Simulation summary

According to r2SCAN on HSE06 geometries, a palladium dopant on a zirconium site in baddeleyite (zirconium(IV) oxide) (charge +2, spin 1, about C1 symmetry, nucleus: Zr with 7 O at 2.03 to 2.33 Å, 2.33 Å from the atom with the most spin) (remark: hardly checked against measurements for such a metal; a lower, rearranged state exists; the isotropic part lacks core polarization; in a test radical the isotropic part was over 25% off the all-electron value) has an axial hyperfine parameter b of ⁹¹Zr (defined by A∥ = a + 2b) of -0.47 MHz.
At the HSE06 level, a magnesium dopant on an aluminum site adjacent to a zirconium dopant on an aluminum site in 2H-aluminium nitride (charge +1, spin 1/2, about Cs symmetry, nucleus: Zr with 5 N at 2.03 to 2.91 Å, part of the defect, 5.03 Å from the atom with the most spin) (remark: rough, as it's sensitive to the k-mesh; the isotropic part lacks core polarization) shows an axial hyperfine parameter b of ⁹¹Zr (defined by A∥ = a + 2b) of -0.78 MHz.
According to HSE06, Sr on Hf's site in HfZrO4 (Pc) (polar orthorhombic phase, Hf and Zr in alternate (001) planes, charge -1, spin 1/2, about C1 symmetry, nucleus: Zr with 7 O at 2.03 to 2.29 Å, 4.01 Å from the atom with the most spin) (remark: this charge is never the stable one; the isotropic part lacks core polarization) has an axial hyperfine parameter b of ⁹¹Zr (defined by A∥ = a + 2b) of -5.23 MHz.
According to PBEsol on HSE06 geometries, a vacancy of O in ZrSiO4 (I41/amd) (charge +1, spin 1/2, about Cs symmetry, nucleus: Zr with 8 O at 2.11 to 2.29 Å, 3.66 Å from the atom with the most spin) (remark: this charge is never the stable one; the isotropic part lacks core polarization) has an axial hyperfine parameter b of ⁹¹Zr (defined by A∥ = a + 2b) of -2.47 MHz.